{"formula": "AlB2-type ThAl2", "xc": "r2SCAN", "wavelength (dip in reflectance) [nm]": 550, "reflectance (dip in reflectance) [%]": 57}
{"formula": "trigonal MnPtIrO6", "sg": "P-31c", "xc": "r²SCAN+U", "states at the Fermi level per eV per atom of its element (Mn 3d)": 0.33, "states at the Fermi level per eV per atom of its element (Pt 5d)": 0.33, "states at the Fermi level per eV per atom of its element (Ir 5d)": 0.46, "states at the Fermi level per eV per atom of its element (O 2p)": 0.19}
{"formula": "monoclinic La2ScCrSe6", "sg": "P21/c", "xc": "r2SCAN", "energy above hull [meV/atom]": 21, "cohesive energy [eV/atom]": 4.92, "density [g/cm³]": 5.70}
{"formula": "monoclinic K2CaSn2S4", "sg": "C2/m", "xc": "r²SCAN + spin-orbit coupling", "valence spin splitting [meV]": 0.00, "valence spin splitting coefficient α [eV Å]": 0.00, "conduction spin splitting [meV]": 0.00, "conduction spin splitting coefficient α [eV Å]": 0.00}